Q: What does DFT (PBEsol) give for tetragonal PtMgSrGe2 (space group I-4m2, no. 119)?
A: The bulk modulus is 79 GPa.